Computed values

With DFT-PBEsol, we obtain for ScGaN$_{2}$ (P4/nmm) a volume per atom of 10.4 Å3/atom.